[PBEsol] c-trizirconium tetranitride (I-43d): formation energy = -1.73 eV atom⁻¹
[PBEsol+DMFT] Cl6CrCs2In (Fm-3m), same cell size and shape as Cs2InCrBr6: maximum PM-phase persistent d-shell moment = 3.108 Bohr magnetons, max. instantaneous d moment = 3.263 Bohr magnetons
[vdW-DF-C09] C5Nb2Ta2V (R3m) (remark: doubtful: it includes the strain energy of another functional's geometry): formation energy = -0.67 eV atom⁻¹
[PBEsol] BaBi2HfO6 (R3): mean atomic volume = 16.1 A^3/atom
[HSE06] As4C2ClFLa2 (Pm): calculated VBM–CBM gap = 0.73 eV
[BEEF-vdW] Ti3Co4 (I4/mmm) (remark: without LO-TO splitting): highest-frequency Γ mode without LO–TO splitting = 280 1/cm
[SOGGA] ZrRh2Ga (Fm-3m): mean atomic volume = 15.2 A^3/atom
[BEEF-vdW] Pd5AuBi4 (Immm), at 8 GPa: electronic DOS in a window of about ±0.2 eV centered on the Fermi energy = 0.444 states/eV per atom
[WC] GeLa3N2 (I4/mmm) (remark: doubtful: it includes the strain energy of another functional's geometry): formation energy = -1.17 eV atom⁻¹
[r2SCAN] CoCuPtTi (Pmmm), pressurized to 6 GPa: unit-cell edge length a = 3.488 Å, unit cell dimension b = 3.707 Å, lattice constant c = 3.885 Å, mass density = 12.08 g/cm^3, average nearest-neighbor distance = 2.545 Å, average of the 12 shortest interatomic distances from the Co site = 2.613 Å
[PET-OMat-S (machine-learned potential)] As4TeY5 (Immm): bulk modulus = 71 GPa
[HSE06] GaNaO8W2 (P-3m1): mean atomic volume = 14.9 A^3/atom